First-principles data

amorphous InGaZnO4 surface at a coverage of 6.9 OH per nm², surface O atom (bonded to Ga and In, and to Ta of the adsorbate; 0.6 Å below the adsorbate-free surface's top heavy atom) beside the adsorbed product of the step O-H* + O-Ta(NMe2)4* → (O)2Ta(NMe2)3* + HNMe2 (earlier: Ta(NMe2)5 binds at O-H and loses NMe2 as HNMe2), 0.86 nm⁻² coverage by HSE06 ΔSCF on r²SCAN+rVV10 geometries (remark: its lab check passed, but had no case like this; one small patch, and a learned potential made the glass; the surface is metastable, as it has a lower form; the product may have lower forms) -> core-level O 1s binding energy (from the vacuum level of the adsorbate-free surface, calibrated to one measured line) 535.56 eV, core-level O 1s binding-energy shift (relative to the substrate's own line) 1.03 eV
ZnO(0001) (wurtzite, hydroxylated, 5.6 bridging OH/nm²), surface O atom (bonded to H and Zn, and to Sn of the adsorbate; donating an H bond to O; 0.6 Å above the adsorbate-free surface's top heavy atom) beside the adsorbed product of the step O-H* + Sn(iPr)(NMe2)3 → O-Sn(iPr)(NMe2)2* + HNMe2, 0.92 nm⁻² coverage by PBEsol ΔSCF on r²SCAN+rVV10 geometries (remark: its lab check passed, but had no case like this; the slab has an unscreened polarization field; the slab's own field lowers the top's lines by roughly 0.2 eV against the substrate's; the product may have lower forms) -> core-level O 1s binding energy (from the vacuum level of the adsorbate-free surface, calibrated to one measured line) 534.80 eV, core-level O 1s binding-energy shift (relative to the substrate's own line) 1.28 eV
HfO2(001) (monoclinic, aminated, 3.8 bridging NH2 + 3.8 bridging OH per nm²), O atom (bonded to H and C; donating an H bond to O) of intact adsorbed hexafluoroacetylacetone (enol), 0.95 nm⁻² coverage by HSE06 ΔSCF on r²SCAN+rVV10 geometries (remark: its lab check passed, but had no case like this; the surface is metastable, as it has a lower form; at best metastable, as a reacted form is lower; a bond of the surface opens) -> core-level O 1s binding energy (from the vacuum level of the adsorbate-free surface, calibrated to one measured line) 537.43 eV, core-level O 1s binding-energy shift (relative to the substrate's own line) 2.74 eV
bare Si0.5Ge0.5(100), with buckled dimers (p(2×2)), O atom (bonded to H and O) of intact adsorbed H2O2, coverage 0.82 per nm² by PBEsol ΔSCF on r²SCAN+rVV10 geometries (remark: one random arrangement of the alloy; at best metastable, as a reacted form is lower; less sure, as electrons probably drifted into a level that the hole pulls down) -> core-level O 1s binding energy (from the vacuum level of the adsorbate-free surface, calibrated to one measured line) 537.04 eV
pristine α-Al2O3(0001), O atom (bonded to C, and to Al of the surface; O-C 1.24 Å, O-surface Al 1.95 Å) of intact adsorbed dicobalt hexacarbonyl tert-butylacetylene, 0.73 nm⁻² coverage by PBEsol ΔSCF on r²SCAN+rVV10 geometries (remark: its lab check passed, but had no case like this; a bond of the surface opens; less sure, as electrons probably drifted into a level that the hole pulls down) -> core-level O 1s binding energy (from the vacuum level of the adsorbate-free surface, calibrated to one measured line) 537.78 eV, core-level O 1s binding-energy shift (relative to the substrate's own line) 2.31 eV
α-cristobalite SiO2(101) with 4.9 Si-CH3 per nm², O atom (in O4Ru; bonded to Ru, and to Si of the surface) of reacted RuO4 (turned into CH3O4Ru (with CH3 from the slab, on Si)), coverage 0.61 per nm² by r²SCAN ΔSCF on r²SCAN+rVV10 geometries (remark: its lab check passed, but had no case like this; other products may be lower) -> core-level O 1s binding energy (from the vacuum level of the adsorbate-free surface, calibrated to one measured line) 536.52 eV, core-level O 1s binding-energy shift (relative to the substrate's own line) -0.30 eV, initial-state part of the O 1s shift (relative to the substrate's own line) 0.71 eV, final-state (screening) part of the O 1s shift (relative to the substrate's own line) -1.01 eV
orthorhombic Hf0.5Zr0.5O2 between W(001) electrodes with 6.0 more O per nm², O atom (bonded to 1 Hf at 2.05 Å and 2 W at 2.07 to 2.14 Å; 0.1 Å from the defect's centre; 1.4 Å outside the electrode's outer plane that the polarization points away from) at an O vacancy (1.4 Å outside the electrode's outer plane that the polarization points away from) in a stack by r²SCAN ΔSCF (remark: atoms' shifts narrowly missed their lab check; one small model of the interface; the stack has a lower, rebuilt form; atoms move off their sites; the defect has rebonded away from its first site; the oxide's binding energies are probably too high) -> core-level O 1s binding energy (from the Fermi level, calibrated to one measured line) 530.54 eV
hydroxylated MgO(111), with 13.1 bridging OH per nm², O atom (bonded to Mo; accepting an H bond from O; one of 2 alike) of intact adsorbed MoO2Cl2, coverage 1.09 per nm² by r²SCAN ΔSCF on r²SCAN+rVV10 geometries (remark: its lab check passed, but had no case like this; a bond of the surface opens; less sure, as electrons probably drifted into a level that the hole pulls down) -> core-level O 1s binding energy (from the vacuum level of the adsorbate-free surface, calibrated to one measured line) 534.30 eV, core-level O 1s binding-energy shift (relative to the substrate's own line) 2.07 eV, final-state (screening) part of the O 1s shift (relative to the substrate's own line) -1.13 eV
(-111)-oriented monoclinic ZrO2 after surface hydroxylation (4.5 × 10¹⁴ OH/cm² in bridging sites), surface O atom (bonded to H and Zr; accepting an H bond from O; 0.4 Å above the adsorbate-free surface's top heavy atom) beside intact adsorbed SiH(NMe2)3, 0.75 nm⁻² coverage by r²SCAN ΔSCF on r²SCAN+rVV10 geometries (remark: its lab check passed, but had no case like this; a bond of the surface opens) -> core-level O 1s binding energy (from the vacuum level of the adsorbate-free surface, calibrated to one measured line) 535.37 eV, core-level O 1s binding-energy shift (relative to the substrate's own line) 0.71 eV, initial-state part of the O 1s shift (relative to the substrate's own line) -0.30 eV, final-state (screening) part of the O 1s shift (relative to the substrate's own line) 1.01 eV
pristine TiN (100) facet, O atom (in OS; bonded to S, and to Ti of the surface) of reacted SOCl2 (split into OS (on Ti) and 2 × Cl (on Ti)), 0.86 nm⁻² coverage by r²SCAN ΔSCF on r²SCAN+rVV10 geometries (remark: its lab check passed, but had no case like this; other products may be lower) -> core-level O 1s binding energy (from the Fermi level, calibrated to one measured line) 530.54 eV
amorphous Al2O3 layer contacted on both sides by Pt(111), O atom (bonded to 3 Al at 1.78 to 1.84 Å; 4.8 Å into the amorphous Al2O3 from the electrode's outer plane) in a stack by r²SCAN ΔSCF (remark: atoms' shifts narrowly missed their lab check; one small model of the interface; the oxide's binding energies are probably too high) -> core-level O 1s binding energy (from the Fermi level, calibrated to one measured line) 530.79 eV
bixbyite-phase Y2O3 (111) surface after fluorination (3.1 × 10¹⁴ bridging F atoms/cm²), O atom (in CHO2; bonded to C, and to 2 Y of the surface) of reacted HCOOH (split into CHO2 (on Y) and H (on O)), 0.52 nm⁻² coverage by PBEsol ΔSCF on r²SCAN+rVV10 geometries (remark: its lab check passed, but had no case like this; other products may be lower) -> core-level O 1s binding energy (from the vacuum level of the adsorbate-free surface, calibrated to one measured line) 536.95 eV, core-level O 1s binding-energy shift (relative to the substrate's own line) 2.73 eV
β-Si3N4(0001) with 6.0 OH and 6.0 NH per nm², surface O atom (bonded to H and Si, and to Al of the adsorbate; donating an H bond to N; 0.1 Å below the adsorbate-free surface's top heavy atom) beside intact adsorbed AlMe2(OiPr), coverage 0.67 per nm² by r²SCAN ΔSCF on r²SCAN+rVV10 geometries (remark: its lab check passed, but had no case like this; the surface is metastable, as it has a lower form) -> core-level O 1s binding energy (from the vacuum level of the adsorbate-free surface, calibrated to one measured line) 538.35 eV
hydroxyl-terminated hexagonal La2O3(0001) with a surface OH density of 10.0 nm⁻², O atom (in C3H8AlO2; bonded to H and Al; accepting an H bond from O) of the adsorbed product of the step O-AlMe(OiPr)* + H2O → O-Al(OH)(OiPr)* + CH4 (earlier: AlMe2(OiPr) monomer binds at O-H and loses Me as CH4), 0.83 nm⁻² coverage by HSE06 ΔSCF on r²SCAN+rVV10 geometries (remark: its lab check passed, but had no case like this; one of several forms of this termination; the surface is metastable, as it has a lower form; the product may have lower forms; a little less sure, as it converged slowly) -> core-level O 1s binding energy (from the vacuum level of the adsorbate-free surface, calibrated to one measured line) 535.74 eV
O-covered Mo(110) (0.50 ML, threefold sites, 2×1), surface O atom (bonded to 3 Mo, and to Hf of the adsorbate; 0.2 Å above the adsorbate-free surface's top heavy atom; one of 2 alike) beside reacted Hf(NEt2)4 (split into C12H30HfN3 (on O) and C4H10N (on Mo)), 0.55 nm⁻² coverage by RPBE ΔSCF on r²SCAN+rVV10 geometries (remark: its lab check passed, but had no case like this; other products may be lower) -> core-level O 1s binding energy (from the Fermi level, calibrated to one measured line) 530.43 eV
bare (010)-oriented β-Ga2O3 surface, O atom (bonded to H and C; donating an H bond to O) of intact adsorbed acetic acid, 0.73 nm⁻² coverage by r²SCAN ΔSCF on r²SCAN+rVV10 geometries (remark: its lab check passed, but had no case like this; the surface is metastable, as it has a lower form; at best metastable, as a reacted form is lower; a bond of the surface opens) -> core-level O 1s binding energy (from the vacuum level of the adsorbate-free surface, calibrated to one measured line) 537.51 eV, core-level O 1s binding-energy shift (relative to the substrate's own line) 1.17 eV, initial-state part of the O 1s shift (relative to the substrate's own line) -0.09 eV, final-state (screening) part of the O 1s shift (relative to the substrate's own line) 1.26 eV
hydroxylated rutile SnO2(110) with terminal OH groups at 4.7 per nm² and bridging OH groups at 4.7 per nm², surface O atom (bonded to 2 Sn, and to Ga of the adsorbate; 0.7 Å below the adsorbate-free surface's top heavy atom; one of 2 alike) beside the adsorbed product of the step O-H* + O-GaMe2* → (O)2GaMe* + CH4 (earlier: GaMe3 binds at O-H and loses Me as CH4), 0.78 nm⁻² coverage by r²SCAN ΔSCF on r²SCAN+rVV10 geometries (remark: its lab check passed, but had no case like this; the product may have lower forms) -> core-level O 1s binding energy (from the vacuum level of the adsorbate-free surface, calibrated to one measured line) 535.40 eV, core-level O 1s binding-energy shift (relative to the substrate's own line) -0.60 eV, initial-state part of the O 1s shift (relative to the substrate's own line) -0.61 eV, final-state (screening) part of the O 1s shift (relative to the substrate's own line) 0.01 eV
uncovered (110) face of tantalum, O atom (bonded to C, and to 3 Ta of the surface) of intact adsorbed acetylacetone (enol), 0.81 nm⁻² coverage by PBEsol ΔSCF on r²SCAN+rVV10 geometries (remark: its lab check passed, but had no case like this) -> core-level O 1s binding energy (from the Fermi level, calibrated to one measured line) 532.17 eV
hydroxylated anatase TiO2(001), with 4.7 terminal OH per nm², surface O atom (bonded to Ti; accepting an H bond from N, accepting 2 H bonds from O; 0.2 Å below the adsorbate-free surface's top heavy atom) beside reacted trimethyl(pyrrolidino)silane (turned into C7H18NSi (with H from the slab, with no bond to the surface)), coverage 0.78 per nm² by r²SCAN ΔSCF on r²SCAN+rVV10 geometries (remark: its lab check passed, but had no case like this; the real surface's full reconstruction is left out; other products may be lower) -> core-level O 1s binding energy (from the vacuum level of the adsorbate-free surface, calibrated to one measured line) 535.32 eV, core-level O 1s binding-energy shift (relative to the substrate's own line) -0.33 eV, initial-state part of the O 1s shift (relative to the substrate's own line) -0.61 eV, final-state (screening) part of the O 1s shift (relative to the substrate's own line) 0.28 eV
monoclinic HfO2(001) between TiN(111) electrodes, O atom (bonded to 3 Hf at 2.01 to 2.12 Å; 2.4 Å from the defect's centre; 3.2 Å into the monoclinic HfO2(001) from the electrode's outer plane) at interstitial H (0.9 Å outside the electrode's outer plane) in a stack by LAK ΔSCF on r²SCAN geometries (remark: atoms' shifts narrowly missed their lab check; one small model of the interface; the oxide's binding energies are probably too high) -> core-level O 1s binding energy (from the Fermi level, calibrated to one measured line) 531.26 eV
uncovered (111) face of copper, O atom (in CO; bonded to C; one of 2 alike) of the adsorbed product of the step W(CO)5* → W(CO)4* + CO* (earlier: W(CO)6 dissociates at its bond to CO), 1.14 nm⁻² coverage by RPBE ΔSCF on r²SCAN+rVV10 geometries (remark: its lab check passed, but had no case like this; the product may have lower forms) -> core-level O 1s binding energy (from the Fermi level, calibrated to one measured line) 531.33 eV
uncovered (111) face of aluminum, O atom (in C11H10Co2O5; bonded to C; one of 5 alike) of the adsorbed product of the step CCTBA → CO* + C11H10Co2O5* (CCTBA dissociates at its Co-C bond), 0.91 nm⁻² coverage by r²SCAN ΔSCF on r²SCAN+rVV10 geometries (remark: its lab check passed, but had no case like this; the product may have lower forms) -> core-level O 1s binding energy (from the Fermi level, calibrated to one measured line) 532.94 eV
uncovered (110) face of tungsten, O atom (bonded to H and S) of intact adsorbed MeSO3H, 0.88 nm⁻² coverage by r²SCAN ΔSCF on r²SCAN+rVV10 geometries (remark: its lab check passed, but had no case like this; at best metastable, as a reacted form is lower) -> core-level O 1s binding energy (from the Fermi level, calibrated to one measured line) 533.21 eV
Si(100)-(2×1) with every dimer capped by one OH and one H, the OH groups aligned on one side of the row, surface O atom (bonded to H and Si, and to Si of the adsorbate; donating an H bond to O; level with the adsorbate-free surface's top heavy atom) beside intact adsorbed SiCl2, 0.85 nm⁻² coverage by r²SCAN ΔSCF on r²SCAN+rVV10 geometries (remark: its lab check passed, but had no case like this; the surface is metastable, as it has a lower form; at best metastable, as a reacted form is lower) -> core-level O 1s binding energy (from the vacuum level of the adsorbate-free surface, calibrated to one measured line) 537.72 eV